Task: estimate the r2SCAN result for a neutral vacancy on the S sublattice (VS) in cubic Pd3 S2 Sb2 [I213, #199] (28-atom cell) (remark: doubtful: the cells may differ in a second way, such as a distortion that only some of them made, so their differences needn't come from the stated change).
Answer: largest shift of a host atom 0.663 Å

Task: estimate the r2SCAN result for the neutral Li interstitial (Li_i) in orthorhombic Cl1 K1 O1 Rb2 [Cmcm, #63] (30-atom cell).
Answer: largest shift of a host atom 0.776 Å

Q: What does r2SCAN give for a neutral Ag-on-Cu antisite (AgCu) in trigonal Ag8 Cu1 In3 [P3m1, #156] (48-atom cell) (remark: doubtful: the cells may differ in a second way, such as a distortion that only some of them made, so their differences needn't come from the stated change)?
A: The largest shift of a host atom is 0.788 Å.

Task: estimate the r2SCAN result for a neutral P interstitial (P_i) in hexagonal Cu1 Ni1 P2 Sr2 [P-6m2, #187] (24-atom cell).
Answer: largest shift of a host atom 1.005 Å